First-principles data

## Ca1 O8 Ti4 (space group P-1)
r2SCAN+U results
stiffness matrix element C44: 23.9 GPa
stiffness matrix element C55: 25.7 GPa
stiffness matrix element C66: 92.8 GPa
stiffness matrix element C14: -9.2 GPa
stiffness matrix element C15: -1.3 GPa
stiffness matrix element C16: 13.5 GPa

## Ca3 O6 Se1 (space group R-3)
r2SCAN results
stiffness matrix element C11: 203 GPa
stiffness matrix element C12: 74.2 GPa
stiffness matrix element C13: 84.4 GPa
stiffness matrix element C33: 165 GPa
stiffness matrix element C44: 46.2 GPa
stiffness matrix element C14: -0.9 GPa

## Au3 In1 (space group I4/mmm)
r2SCAN results
stiffness matrix element C11: 146 GPa
stiffness matrix element C12: 123 GPa
stiffness matrix element C13: 119 GPa
stiffness matrix element C33: 143 GPa
stiffness matrix element C44: 22.4 GPa
stiffness matrix element C66: 24.9 GPa

## double perovskite Sr2InReO6
r2SCAN results
stiffness matrix element C11: 239 GPa
stiffness matrix element C12: 137 GPa
stiffness matrix element C13: 118 GPa
stiffness matrix element C22: 237 GPa
stiffness matrix element C23: 104 GPa
stiffness matrix element C33: 266 GPa

## Ni1 O3 Pd1 (space group R-3)
r2SCAN+U results
stiffness matrix element C15: -16.8 GPa

## Al1 O8 Tl1 V2 (space group C2/m)
r2SCAN results
stiffness matrix element C44: 48.6 GPa
stiffness matrix element C55: 47.8 GPa
stiffness matrix element C66: 50.2 GPa
stiffness matrix element C15: 16.7 GPa
stiffness matrix element C25: -2.4 GPa
stiffness matrix element C35: 13.3 GPa

## Cu(NO3)2 (space group P-1)
r2SCAN+rVV10 results
stiffness matrix element C45: -0.3 GPa
stiffness matrix element C46: -2.4 GPa
stiffness matrix element C56: 4.2 GPa

## Cr1 In2 O8 Te1 (space group Cmmm)
r2SCAN results
stiffness matrix element C11: 464 GPa
stiffness matrix element C12: 40.2 GPa
stiffness matrix element C13: 165 GPa
stiffness matrix element C22: 293 GPa
stiffness matrix element C23: 101 GPa
stiffness matrix element C33: 397 GPa

## Au2 Ti1 Zn1 (space group P4/mmm)
r2SCAN results
stiffness matrix element C11: 183 GPa
stiffness matrix element C12: 117 GPa
stiffness matrix element C13: 126 GPa
stiffness matrix element C33: 172 GPa
stiffness matrix element C44: 72.0 GPa
stiffness matrix element C66: 58.1 GPa

## Sr3Rh (space group Cmcm)
r2SCAN+rVV10 results
stiffness matrix element C44: 8.9 GPa
stiffness matrix element C55: 14.3 GPa
stiffness matrix element C66: 14.2 GPa

## MgTi6S12 (space group C2/m)
r2SCAN results
stiffness matrix element C46: -14.7 GPa

## Ga1 Ni1 Ta1 (space group F-43m)
r2SCAN results
stiffness matrix element C11: 306 GPa
stiffness matrix element C12: 121 GPa
stiffness matrix element C44: 108 GPa

## Bi2 Eu1 Mg2 (space group P-3m1)
r2SCAN+rVV10 results
stiffness matrix element C11: 77.8 GPa
stiffness matrix element C12: 24.7 GPa
stiffness matrix element C13: 21.5 GPa
stiffness matrix element C33: 66.4 GPa
stiffness matrix element C44: 30.5 GPa
stiffness matrix element C14: 6.8 GPa

## Cu1 Pb1 Sm1 (space group P6_3/mmc)
r2SCAN results
stiffness matrix element C11: 153 GPa
stiffness matrix element C12: 60.9 GPa
stiffness matrix element C13: 45.9 GPa
stiffness matrix element C33: 83.3 GPa
stiffness matrix element C44: 50.1 GPa

## Bi3 Cr1 Se6 (space group P2_1/m)
r2SCAN+rVV10 results
stiffness matrix element C44: 17.1 GPa
stiffness matrix element C55: 5.1 GPa
stiffness matrix element C66: 20.4 GPa
stiffness matrix element C15: 1.5 GPa
stiffness matrix element C25: 0.1 GPa
stiffness matrix element C35: 1.8 GPa

## C12H10N2NiO4 (space group C2/c)
r2SCAN+rVV10 results
stiffness matrix element C11: 21.9 GPa
stiffness matrix element C12: 9.8 GPa
stiffness matrix element C13: 10.2 GPa
stiffness matrix element C22: 14.5 GPa
stiffness matrix element C23: 12.9 GPa
stiffness matrix element C33: 15.1 GPa